Relaxed structures from a DFT study of interstitial C near the interface of nitrided SiO2 on the polar faces of 4H-SiC

They can include metastable forms and reference structures, such as a clean host or a free molecule. Learned potentials proposed many of the starting structures, and made any amorphous part.

A periodic cell (C84H3N13O62Si122, charge +2), relaxed in r2SCAN:
284
Lattice="11.0972 0 0 -0.4268 11.089 0 -0.4669 -0.38 26.8402" pbc="T T T"
C 7.963 0.667 0.576
C 2.031 2.059 0.701
C 10.11 2.94 0.738
C 6.347 6.504 0.743
C 3.276 7.282 0.687
C 0.21 7.964 0.681
N 5.005 1.374 0.925
C 1.22 5.059 0.859
N 8.373 8.78 0.894
N 5.404 9.557 0.872
N 2.451 10.249 0.939
N 10.541 10.968 0.886
N 7.101 3.592 0.966
N 4.194 4.28 0.97
N 9.25 5.818 0.999
Si 1.579 0.322 1.348
Si 9.729 1.122 1.283
Si 5.024 7.84 1.262
Si 1.995 8.554 1.333
Si 10.045 9.289 1.302
Si 7.092 9.976 1.279
Si 6.667 1.893 1.371
Si 3.759 2.587 1.36
Si 0.775 3.33 1.404
Si 8.774 4.141 1.429
Si 5.841 4.773 1.426
Si 2.948 5.513 1.426
Si 8.048 7.069 1.401
Si 4.138 10.751 1.361
Si -0.156 6.253 1.453
C 1.576 0.376 3.24
C 9.68 1.135 3.192
C 6.708 1.851 3.249
C 4.993 7.765 3.188
C 1.993 8.496 3.228
C 10.125 9.239 3.211
C 7.126 10.02 3.196
C 4.141 10.729 3.248
C 3.711 2.587 3.256
C 0.737 3.33 3.273
C 8.834 4.082 3.291
C 5.858 4.821 3.295
C 2.883 5.56 3.293
C -0.119 6.289 3.307
C 7.981 7.052 3.277
Si 8.836 10.486 3.841
Si 6.272 0.135 3.882
Si 3.285 0.865 3.887
Si 0.296 1.6 3.872
Si 8.407 2.35 3.885
Si 5.423 3.088 3.898
Si 2.452 3.826 3.903
Si 10.547 4.563 3.913
Si 7.557 5.325 3.917
Si 4.584 6.059 3.9
Si 1.592 6.786 3.904
Si 9.69 7.537 3.903
Si 6.696 8.287 3.86
Si 3.711 9.001 3.861
Si 0.722 9.739 3.871
C 8.837 10.479 5.748
C 6.276 0.134 5.781
C 3.29 0.869 5.782
C 0.299 1.605 5.767
C 8.413 2.348 5.777
C 5.432 3.091 5.786
C 2.445 3.83 5.788
C 10.55 4.567 5.793
C 7.559 5.32 5.798
C 4.582 6.059 5.789
C 1.589 6.788 5.795
C 9.69 7.534 5.79
C 6.695 8.277 5.769
C 3.713 8.999 5.77
C 0.728 9.734 5.769
Si 1.583 0.368 6.393
Si 9.692 1.107 6.389
Si 6.709 1.856 6.413
Si 3.728 2.595 6.406
Si 0.737 3.331 6.401
Si 8.837 4.08 6.402
Si 5.855 4.819 6.418
Si 2.878 5.559 6.41
Si -0.125 6.301 6.407
Si 7.982 7.045 6.415
Si 4.996 7.778 6.416
Si 2.01 8.509 6.419
Si 10.12 9.255 6.407
Si 7.13 9.994 6.402
Si 4.142 10.724 6.41
C 1.584 0.366 8.276
C 9.69 1.105 8.269
C 6.707 1.863 8.303
C 3.733 2.605 8.286
C 0.736 3.337 8.284
C 8.828 4.09 8.276
C 5.849 4.822 8.308
C 2.879 5.562 8.291
C -0.133 6.309 8.286
C 7.981 7.045 8.309
C 4.992 7.777 8.309
C 2.006 8.512 8.319
C 10.119 9.261 8.302
C 7.127 9.995 8.298
C 4.139 10.727 8.308
Si -0.114 -0.107 8.936
Si 7.989 0.626 8.935
Si 5 1.364 8.94
Si 2.038 2.077 8.89
Si 10.097 2.836 8.867
Si 7.135 3.592 8.938
Si 4.149 4.326 8.95
Si 1.169 5.094 8.892
Si 9.272 5.804 8.936
Si 6.275 6.545 8.947
Si 8.415 8.77 8.943
Si 5.423 9.492 8.949
Si 3.29 7.277 8.959
Si 0.295 8.02 8.955
Si 2.432 10.234 8.957
C 10.085 2.84 10.716
C -0.109 -0.093 10.84
C 7.987 0.637 10.831
C 4.991 1.37 10.834
C 2.046 2.07 10.751
C 7.139 3.602 10.831
C 1.165 5.112 10.753
C 9.272 5.806 10.835
C 6.275 6.549 10.842
C 8.414 8.784 10.835
C 5.413 9.488 10.848
C 4.147 4.333 10.857
C 3.279 7.275 10.866
C 0.278 8.021 10.861
C 2.423 10.234 10.867
Si 0.728 3.343 11.16
Si 9.706 1.151 11.447
Si 8.863 4.072 11.448
Si 7.987 7.055 11.449
Si 1.586 0.401 11.516
Si 6.696 1.881 11.453
Si 3.701 2.608 11.475
Si 5.862 4.829 11.492
Si 2.841 5.547 11.503
Si -0.124 6.283 11.502
Si 4.983 7.758 11.507
Si 1.98 8.502 11.5
Si 10.115 9.288 11.489
Si 7.116 10.006 11.468
Si 4.137 10.734 11.475
C 0.738 3.33 12.883
C 9.727 1.175 13.341
C 6.685 1.889 13.317
C 8 7.063 13.309
C 3.691 2.617 13.378
C 8.905 4.054 13.36
C 5.907 4.836 13.401
C 2.827 5.508 13.436
C 4.97 7.728 13.424
C 1.969 8.491 13.379
C 10.114 9.318 13.393
C 7.111 10.013 13.351
C 4.14 10.719 13.36
C 1.593 0.421 13.498
C -0.124 6.256 13.451
Si 0.356 1.845 13.915
Si 8.406 2.367 13.94
Si 2.211 3.743 13.909
Si -0.372 4.389 13.92
Si 7.665 5.337 13.939
Si 3.683 8.992 13.945
Si 6.256 0.167 13.969
Si 3.333 0.894 14.023
Si 5.422 3.135 14.011
Si 9.678 7.591 13.973
Si 6.699 8.269 13.99
Si 8.803 10.561 13.963
Si 4.551 5.969 14.075
Si 1.568 6.743 14.104
Si 0.717 9.75 14.092
C 0.734 3.304 15.209
O 7.965 5.453 15.547
H 6.711 8.262 15.47
O 3.639 0.974 15.642
O 8.392 2.204 15.575
O 3.487 8.961 15.564
O 8.556 10.752 15.593
N 6.306 0.42 15.708
O 4.548 5.683 15.709
N 9.509 7.782 15.679
N 5.374 3.11 15.765
N 0.737 9.44 15.835
N 1.644 6.811 15.874
Si 7.929 0.77 16.216
Si 5.056 1.471 16.315
H 0.718 3.278 16.297
Si 2.14 8.455 16.32
Si 9.002 6.32 16.443
O 10.379 5.452 16.699
Si -0.625 8.785 16.717
Si 5.008 4.501 16.755
Si 0.625 6.267 17.194
O 6.127 5.178 17.722
O 0.042 7.698 17.735
O 7.939 0.9 17.793
O 3.905 3.932 17.841
O 8.244 6.768 17.763
O 2.613 8.437 17.84
O 9.731 9.688 17.836
O 4.896 1.521 17.926
Si 6.881 6.363 18.521
O 1.178 5.666 18.614
O 5.97 7.7 18.641
O 0.285 0.622 18.845
Si 3.981 2.592 18.77
O 2.504 1.986 19.002
Si 9.992 10.457 19.231
Si 7.627 0.411 19.294
O 6.02 10.379 19.311
Si 2.505 8.857 19.385
O 2.102 10.42 19.411
Si 1.722 0.724 19.598
Si 5.572 8.855 19.707
O 8.991 -0.246 19.825
O 7.438 5.843 19.939
Si 0.709 6.385 20.035
O 3.991 8.77 20.013
O 10.167 6.242 20.126
O 1.465 7.839 20.112
O 7.435 1.756 20.168
O 4.629 2.814 20.223
O -0.407 9.769 20.562
Si 8.814 5.57 20.749
O 8.931 3.942 20.88
O 6.363 8.468 21.063
O 1.397 0.822 21.2
Si 7.916 2.767 21.347
O 1.229 5.647 21.391
Si 5.121 2.651 21.747
Si 0.16 10.637 21.828
O 6.537 3.43 21.9
O 5.444 1.116 22.186
O 8.578 6.208 22.209
O 7.484 10.551 22.251
Si 6.588 9.226 22.451
O 8.648 1.932 22.552
O 3.968 3.168 22.739
O 10.473 0.05 22.756
O 1.152 9.829 22.826
Si 8.948 0.411 23.016
Si 1.333 5.815 22.987
O 5.175 9.721 23.062
Si 5.188 0.141 23.441
O 2.429 6.92 23.433
Si 7.73 6.689 23.471
O 7.361 8.256 23.45
O 1.814 4.406 23.603
O 6.366 5.834 23.627
O 3.626 0.186 23.745
O -0.057 6.248 23.694
Si 3.192 3.7 24.038
Si 1.969 10.322 24.136
O 8.678 0.199 24.634
O 7.272 3.436 24.75
O 6.035 0.57 24.791
O 4.212 4.723 24.773
Si 5.308 5.906 24.832
O 8.646 6.57 24.786
O 4.598 7.368 24.819
Si 2.994 7.534 24.808
O 2.538 9.06 24.947
Si 10.165 6.17 25.045
O 1.49 0.138 25.121
O 2.703 2.538 25.065
O 0.009 2.221 25.167
C 7.975 2.623 25.239
O 10.104 4.586 25.459
Si 7.446 0.709 25.562
Si 1.474 1.661 25.66
Si 9.866 3.037 25.788
O 2.486 6.696 26.12
O -0.284 7.246 26.101
O 6.168 5.84 26.201
H 0.827 4.713 26.611

A periodic cell (C84H3N13O62Si122, charge +1, net moment 1 μB), relaxed in r2SCAN:
284
Lattice="11.0972 0 0 -0.4268 11.089 0 -0.4669 -0.38 26.8402" pbc="T T T"
C 7.976 0.597 0.617
C 2.057 2.012 0.712
C 10.105 2.817 0.688
C 6.333 6.5 0.725
C 3.277 7.241 0.688
C 0.195 7.871 0.665
C 1.193 4.994 0.82
N 4.993 1.308 0.934
N 7.116 3.528 0.857
N 4.184 4.23 0.949
N 8.372 8.722 0.882
N 5.399 9.507 0.873
N 2.447 10.187 0.931
N 10.548 10.903 0.875
N 9.261 5.766 0.975
Si 1.586 0.268 1.345
Si 9.731 1.038 1.318
Si 5.013 7.807 1.295
Si 1.985 8.49 1.324
Si 10.045 9.219 1.286
Si 7.096 9.921 1.281
Si 6.647 1.764 1.405
Si 3.761 2.538 1.381
Si 0.769 3.262 1.377
Si 8.856 4.091 1.406
Si 5.802 4.77 1.39
Si 2.925 5.466 1.399
Si 8.047 7.02 1.397
Si 4.125 10.683 1.369
Si -0.15 6.198 1.457
C 1.581 0.332 3.234
C 9.69 1.079 3.207
C 0.736 3.281 3.25
C 4.99 7.724 3.2
C 1.988 8.449 3.22
C 10.129 9.188 3.197
C 7.128 9.97 3.194
C 4.141 10.681 3.249
C 6.709 1.815 3.253
C 3.719 2.546 3.259
C 8.839 4.024 3.259
C 5.876 4.772 3.251
C 2.879 5.513 3.268
C -0.117 6.234 3.303
C 7.987 7.003 3.265
Si 8.841 10.431 3.847
Si 6.274 0.081 3.889
Si 3.288 0.821 3.892
Si 0.306 1.556 3.877
Si 8.419 2.298 3.886
Si 5.424 3.049 3.899
Si 2.448 3.783 3.896
Si 10.556 4.511 3.909
Si 7.568 5.28 3.9
Si 4.584 6.013 3.886
Si 1.593 6.74 3.901
Si 9.696 7.49 3.9
Si 6.701 8.241 3.866
Si 3.706 8.956 3.869
Si 0.724 9.693 3.87
C 8.843 10.441 5.748
C 6.281 0.1 5.779
C 3.296 0.837 5.78
C 0.308 1.571 5.765
C 8.419 2.313 5.771
C 5.438 3.061 5.779
C 2.448 3.797 5.778
C 10.553 4.529 5.784
C 7.565 5.282 5.779
C 4.588 6.019 5.772
C 1.594 6.753 5.787
C 9.695 7.499 5.782
C 6.702 8.241 5.766
C 3.715 8.965 5.77
C 0.733 9.7 5.765
Si 1.588 0.335 6.397
Si 9.699 1.073 6.39
Si 6.713 1.826 6.413
Si 3.73 2.567 6.405
Si 0.741 3.299 6.403
Si 8.84 4.048 6.401
Si 5.86 4.789 6.416
Si 2.881 5.526 6.407
Si -0.121 6.267 6.404
Si 7.987 7.011 6.412
Si 5 7.745 6.413
Si 2.012 8.477 6.421
Si 10.125 9.221 6.409
Si 7.136 9.96 6.405
Si 4.145 10.693 6.414
C 1.594 0.341 8.274
C 9.699 1.08 8.266
C 6.715 1.839 8.298
C 3.741 2.581 8.282
C 0.746 3.313 8.28
C 8.837 4.066 8.27
C 5.858 4.799 8.301
C 2.888 5.538 8.285
C -0.123 6.283 8.279
C 7.991 7.019 8.303
C 5.001 7.751 8.303
C 2.014 8.487 8.316
C 10.129 9.235 8.3
C 7.136 9.969 8.295
C 4.148 10.703 8.306
Si 7.995 0.607 8.931
Si 5.005 1.345 8.937
Si 2.044 2.058 8.887
Si 10.104 2.817 8.863
Si 7.141 3.572 8.932
Si 4.154 4.306 8.946
Si 1.174 5.074 8.889
Si 9.279 5.784 8.93
Si 6.283 6.525 8.944
Si 8.422 8.749 8.938
Si 5.429 9.472 8.945
Si -0.533 10.961 8.932
Si 3.296 7.257 8.957
Si 0.302 7.999 8.952
Si 2.439 10.213 8.956
C 2.057 2.059 10.748
C 10.1 2.827 10.71
C -0.095 -0.108 10.835
C 7.999 0.623 10.826
C 5.003 1.356 10.831
C 7.15 3.588 10.824
C 1.177 5.098 10.75
C 9.286 5.794 10.831
C 6.288 6.537 10.84
C 8.427 8.77 10.832
C 5.426 9.474 10.845
C 4.159 4.32 10.856
C 3.291 7.261 10.865
C 0.293 8.007 10.861
C 2.436 10.219 10.868
Si 0.745 3.326 11.156
Si 9.723 1.135 11.431
Si 6.71 1.865 11.441
Si 8.879 4.059 11.434
Si 8.004 7.041 11.444
Si 1.603 0.386 11.507
Si 3.717 2.593 11.467
Si 5.879 4.815 11.482
Si 2.855 5.534 11.498
Si -0.107 6.269 11.498
Si 4.998 7.745 11.499
Si 1.996 8.488 11.499
Si 10.133 9.272 11.479
Si 7.132 9.991 11.458
Si 4.154 10.718 11.469
C 0.75 3.331 12.881
C 9.742 1.172 13.323
C 6.697 1.888 13.31
C 8.918 4.058 13.348
C 8.017 7.063 13.311
C 7.126 10.012 13.347
C 3.706 2.616 13.379
C 5.921 4.838 13.396
C 2.837 5.508 13.441
C 4.981 7.728 13.422
C 1.98 8.492 13.388
C 10.132 9.316 13.388
C 4.155 10.715 13.362
C 1.609 0.421 13.5
C -0.111 6.258 13.462
Si 0.372 1.842 13.903
Si 8.425 2.367 13.904
Si 2.226 3.739 13.9
Si -0.36 4.386 13.908
Si 7.682 5.336 13.932
Si 3.696 8.99 13.947
Si 8.825 10.556 13.94
Si 6.274 0.167 13.958
Si 3.354 0.894 14.016
Si 5.441 3.139 14
Si 9.695 7.595 13.976
Si 6.713 8.267 13.979
Si 4.567 5.971 14.059
Si 1.586 6.746 14.111
Si 0.731 9.755 14.091
C 0.742 3.303 15.204
O 8.426 2.219 15.54
O 7.982 5.46 15.548
H 6.725 8.261 15.461
O 3.672 0.984 15.639
O 3.493 8.969 15.571
O 8.595 10.751 15.578
N 6.339 0.435 15.708
O 4.567 5.704 15.701
N 9.526 7.807 15.692
N 5.402 3.134 15.768
N 1.655 6.835 15.897
N 0.739 9.469 15.851
Si 7.973 0.786 16.172
Si 5.085 1.491 16.304
H 0.723 3.279 16.293
Si 2.146 8.485 16.34
Si 9.004 6.345 16.442
O 10.377 5.484 16.74
Si -0.624 8.825 16.743
Si 5.023 4.533 16.75
Si 0.628 6.302 17.209
O 8.059 0.942 17.744
O 8.227 6.809 17.749
O 3.92 3.957 17.838
O 6.094 5.265 17.753
O 0.066 7.741 17.753
O 4.913 1.55 17.919
O 2.634 8.515 17.868
O 9.739 9.701 17.914
Si 6.85 6.477 18.51
O 1.172 5.716 18.645
O 5.97 7.834 18.641
Si 3.979 2.609 18.75
O 0.246 0.665 18.893
O 2.493 2.005 18.951
Si 7.617 0.497 19.212
O 5.963 10.528 19.172
Si 9.944 10.511 19.3
Si 2.54 8.918 19.42
O 2.072 10.465 19.48
Si 1.702 0.78 19.608
Si 5.615 9.018 19.692
O 8.916 -0.197 19.869
O 7.4 1.864 20.04
O 7.388 6.065 19.973
Si 0.696 6.464 20.044
O 10.143 6.427 20.101
O 4.04 8.874 20.056
O 4.587 2.811 20.227
O 1.506 7.89 20.15
O 8.906 4.075 20.59
Si 8.802 5.705 20.677
O -0.489 9.918 20.704
O 6.596 8.839 20.979
Si 7.923 2.923 21.147
O 1.39 0.962 21.209
O 1.121 5.666 21.398
Si 5.174 2.686 21.72
O 6.56 3.529 21.782
Si 0.581 -0.271 21.91
O 5.55 1.159 22.157
O 8.604 6.133 22.216
O 8.767 2.161 22.313
Si 6.752 9.37 22.486
O 4.083 3.174 22.782
O 1.178 9.967 22.826
O 7.639 10.723 22.757
O 10.565 0.333 22.941
Si 1.245 5.705 23.002
O 5.263 9.752 22.974
Si 9.06 0.827 23.124
Si 5.304 0.163 23.401
Si 7.727 6.659 23.442
O 7.443 8.241 23.36
O 1.845 4.293 23.489
O 2.234 6.892 23.474
O 6.342 5.842 23.586
O 3.751 0.196 23.764
O -0.154 5.916 23.775
Si 3.237 3.702 24.032
Si 2.055 10.364 24.128
O 4.543 7.393 24.646
O 6.263 0.5 24.682
O 8.809 1.386 24.809
O 4.104 4.846 24.759
Si 5.281 5.946 24.789
O 8.584 6.52 24.791
Si 2.946 7.517 24.771
O 2.538 9.057 24.902
O 1.603 0.157 25.146
O 2.808 2.55 25.097
Si 10.016 5.894 25.09
O 0.157 2.265 25.164
O 6.341 3.517 25.289
O 9.689 4.272 25.344
Si 1.58 1.673 25.685
Si 9.802 2.7 25.689
Si 7.285 1.066 25.776
O 2.496 6.714 26.118
O -0.341 6.969 26.121
C 6.788 2.776 26.169
O 6.119 6.047 26.167
H 0.77 4.647 26.567

A periodic cell (C84H3N13O62Si122, charge -1, net moment 1 μB), relaxed in r2SCAN:
284
Lattice="11.0972 0 0 -0.4268 11.089 0 -0.4669 -0.38 26.8402" pbc="T T T"
C 7.988 0.646 0.545
C 6.293 6.482 0.522
C 2.032 2.049 0.72
C 3.259 7.268 0.71
C 0.237 7.972 0.697
C 10.161 2.917 0.773
N 4.975 1.33 0.928
C 1.204 5.052 0.887
N 8.363 8.784 0.855
N 5.401 9.543 0.879
N 10.544 10.956 0.884
N 6.981 3.514 1.022
N 4.143 4.262 0.979
N 9.285 5.89 0.993
N 2.445 10.232 0.951
Si 5.027 7.81 1.225
Si 1.573 0.316 1.346
Si 9.739 1.135 1.281
Si 6.643 1.844 1.349
Si 8.751 4.129 1.252
Si 8.006 7.059 1.276
Si 10.041 9.282 1.286
Si 7.097 9.988 1.258
Si 3.742 2.563 1.367
Si 0.755 3.317 1.422
Si 5.804 4.758 1.352
Si 2.919 5.496 1.438
Si 1.991 8.545 1.357
Si 4.128 10.726 1.367
Si -0.151 6.268 1.46
C 1.567 0.365 3.246
C 9.676 1.122 3.197
C 6.697 1.819 3.244
C 8.81 4.083 3.214
C 5.835 4.832 3.248
C 7.94 7.041 3.199
C 4.974 7.757 3.17
C 1.98 8.487 3.247
C 10.107 9.23 3.201
C 7.117 10.009 3.186
C 3.703 2.574 3.262
C 0.736 3.321 3.293
C 2.867 5.552 3.304
C -0.131 6.283 3.312
C 4.13 10.713 3.257
Si 8.397 2.355 3.842
Si 6.68 8.274 3.828
Si 8.823 10.479 3.831
Si 6.266 0.118 3.878
Si 3.277 0.853 3.886
Si 0.287 1.594 3.871
Si 5.422 3.083 3.864
Si 2.44 3.816 3.908
Si 10.516 4.548 3.879
Si 7.542 5.314 3.855
Si 4.573 6.053 3.884
Si 1.575 6.774 3.908
Si 9.655 7.522 3.86
Si 3.701 8.987 3.856
Si 0.705 9.727 3.867
C 8.822 10.471 5.745
C 6.263 0.122 5.782
C 3.278 0.86 5.786
C 0.288 1.595 5.771
C 8.402 2.345 5.757
C 5.423 3.087 5.768
C 2.436 3.822 5.795
C 10.53 4.557 5.777
C 7.544 5.314 5.764
C 4.569 6.052 5.782
C 1.573 6.779 5.8
C 9.665 7.525 5.765
C 6.681 8.268 5.752
C 3.701 8.989 5.771
C 0.712 9.725 5.77
Si 1.568 0.36 6.388
Si 9.675 1.103 6.373
Si 6.698 1.852 6.391
Si 3.719 2.591 6.396
Si 0.72 3.326 6.389
Si 8.817 4.076 6.377
Si 5.844 4.815 6.396
Si 2.865 5.552 6.404
Si -0.148 6.291 6.386
Si 7.962 7.034 6.39
Si 4.985 7.77 6.404
Si 1.995 8.501 6.412
Si 10.1 9.245 6.391
Si 7.116 9.983 6.39
Si 4.13 10.715 6.404
C 1.573 0.356 8.276
C 9.677 1.097 8.263
C 6.696 1.854 8.294
C 3.725 2.595 8.284
C 0.724 3.33 8.28
C 8.815 4.081 8.264
C 5.839 4.812 8.298
C 2.869 5.553 8.291
C -0.146 6.3 8.275
C 7.969 7.033 8.298
C 4.983 7.767 8.305
C 1.995 8.502 8.318
C 10.106 9.249 8.295
C 7.115 9.983 8.294
C 4.128 10.717 8.309
Si -0.129 -0.114 8.921
Si 7.974 0.62 8.921
Si 4.988 1.358 8.929
Si 2.024 2.072 8.877
Si 10.081 2.831 8.853
Si 7.121 3.584 8.922
Si 4.136 4.319 8.939
Si 1.153 5.088 8.88
Si 9.256 5.796 8.918
Si 6.262 6.536 8.934
Si 3.278 7.27 8.95
Si 0.28 8.012 8.94
Si 8.4 8.761 8.928
Si 5.41 9.485 8.939
Si 2.419 10.227 8.948
C 2.037 2.063 10.746
C 10.078 2.829 10.71
C 1.158 5.101 10.75
C -0.119 -0.104 10.835
C 7.977 0.626 10.827
C 4.984 1.359 10.833
C 7.129 3.59 10.826
C 9.264 5.794 10.83
C 6.266 6.537 10.839
C 8.404 8.771 10.83
C 5.403 9.477 10.848
C 4.139 4.322 10.859
C 3.271 7.264 10.865
C 0.27 8.011 10.858
C 2.414 10.222 10.867
Si 0.724 3.328 11.149
Si 9.699 1.137 11.43
Si 6.69 1.867 11.44
Si 8.857 4.057 11.431
Si 7.982 7.04 11.435
Si 1.581 0.389 11.498
Si 3.697 2.593 11.463
Si 5.858 4.815 11.481
Si 2.838 5.535 11.494
Si -0.128 6.27 11.487
Si 4.978 7.744 11.495
Si 1.975 8.488 11.489
Si 10.107 9.274 11.471
Si 7.109 9.993 11.453
Si 4.13 10.721 11.464
C 0.729 3.323 12.876
C 9.717 1.165 13.334
C 6.675 1.879 13.316
C 7.993 7.052 13.305
C 7.1 10.005 13.346
C 3.682 2.605 13.382
C 8.896 4.043 13.354
C 5.901 4.826 13.406
C 2.822 5.499 13.448
C 4.961 7.717 13.425
C 1.96 8.48 13.381
C 10.102 9.308 13.387
C 4.127 10.709 13.361
C 1.586 0.413 13.498
C -0.131 6.248 13.453
Si 0.35 1.833 13.9
Si 8.399 2.353 13.927
Si 2.205 3.729 13.898
Si -0.38 4.376 13.902
Si 7.664 5.325 13.931
Si 3.677 8.98 13.938
Si 8.794 10.551 13.948
Si 6.244 0.158 13.957
Si 3.327 0.884 14.025
Si 5.416 3.123 14.005
Si 9.672 7.579 13.96
Si 6.693 8.259 13.976
Si 4.552 5.958 14.077
Si 1.564 6.731 14.106
Si 0.707 9.742 14.071
C 0.724 3.29 15.199
O 7.981 5.441 15.545
H 6.711 8.251 15.458
O 8.381 2.189 15.568
O 3.482 8.951 15.564
O 8.541 10.738 15.586
N 6.286 0.412 15.705
O 3.633 0.971 15.656
O 4.575 5.682 15.726
N 9.51 7.768 15.675
N 5.368 3.103 15.773
N 0.722 9.436 15.82
N 1.642 6.811 15.897
Si 7.911 0.755 16.203
Si 5.049 1.469 16.329
H 0.705 3.264 16.288
Si 2.124 8.465 16.309
Si 9.02 6.304 16.438
O 10.396 5.44 16.718
Si -0.629 8.778 16.706
Si 5.043 4.497 16.765
Si 0.625 6.274 17.225
O 6.19 5.146 17.728
O 0.019 7.699 17.747
O 7.891 0.879 17.779
O 8.29 6.74 17.78
O 2.551 8.519 17.842
O 9.746 9.701 17.825
O 3.967 3.954 17.898
O 4.919 1.539 17.955
Si 6.947 6.312 18.555
O 1.161 5.685 18.663
O 6.026 7.638 18.691
O 0.415 0.6 18.767
Si 4.05 2.622 18.842
O 2.567 2.023 19.065
Si 10.074 10.49 19.196
Si 7.661 0.398 19.3
O 6.125 10.292 19.349
Si 2.509 8.88 19.402
O 2.193 10.46 19.526
Si 1.78 0.753 19.632
Si 5.599 8.792 19.746
O 9.109 -0.099 19.766
O 7.517 5.789 19.965
O 4.008 8.727 19.962
Si 0.747 6.386 20.115
O 1.464 7.865 20.124
O 7.4 1.745 20.151
O 4.655 2.861 20.319
O 10.212 6.207 20.309
O -0.35 9.803 20.539
O 9.002 3.846 20.875
Si 8.841 5.476 20.854
O 1.349 0.887 21.202
O 6.242 8.365 21.156
Si 7.97 2.683 21.362
O 1.39 5.69 21.438
Si 5.198 2.688 21.846
Si 0.199 10.65 21.844
O 6.642 3.422 21.944
O 7.567 10.448 21.976
O 5.481 1.128 22.21
O 8.466 5.963 22.34
O 8.683 1.772 22.494
Si 6.67 9.199 22.459
O 10.494 -0.063 22.794
O 1.279 9.903 22.795
O 4.174 3.272 22.934
Si 8.932 0.234 22.962
Si 1.515 5.885 23.044
O 5.373 9.79 23.224
O 7.587 8.249 23.342
Si 5.322 0.215 23.543
O 2.637 6.982 23.47
Si 7.783 6.681 23.609
O 2.019 4.503 23.685
O 0.105 6.341 23.698
O 3.754 0.194 23.823
O 6.367 6.098 24.075
Si 3.359 3.79 24.237
Si 2.052 10.371 24.158
O 8.463 -0.316 24.439
O 6.155 0.807 24.818
O 8.799 6.587 24.837
Si 3.07 7.572 24.914
O 2.564 9.089 24.973
O 1.55 0.199 25.092
O 2.761 2.583 25.143
O 4.331 4.786 25.08
Si 10.321 6.138 25.056
O 8.569 1.949 25.217
O 0.032 2.252 25.207
O 4.645 7.436 25.208
O 10.326 4.543 25.345
O 7.056 4.236 25.38
Si 5.42 5.98 25.401
Si 7.649 0.647 25.489
Si 1.473 1.717 25.679
Si 9.746 2.998 25.775
C 7.984 3.963 26.054
O 2.423 6.706 26.142
O -0.203 7.249 26.12
H 0.791 4.67 26.639
